{"formula": "NbPd9Al2", "sg": "P4/mmm", "case": "neutral Nb vacancy, 48-atom cell", "xc": "DFT-r2SCAN", "remark": "doubtful: the cells may differ in a second way, such as a distortion that only some of them made, so their differences needn't come from the stated change", "density of states within about 0.4 eV of the Fermi level [states/eV per atom]": 0.523}
{"formula": "MgMn₂O₈", "case": "W on the Mn site in a sheet, sublattice concentration 1/6", "xc": "DFT-HSE06", "remark": "doubtful: it includes the strain energy of another functional's geometry", "substitution energy [eV]": -4.16}
{"formula": "Ag₄Al₇", "sg": "P1", "case": "neutral N interstitial, calculated in a cell of 33 atoms", "xc": "DFT-r2SCAN", "largest shift of a host atom [Å]": 0.369}
{"formula": "Y2IrNi", "sg": "Amm2", "case": "(110) surface, 8.4 Å film", "xc": "DFT-HSE06", "work function [eV]": 3.43}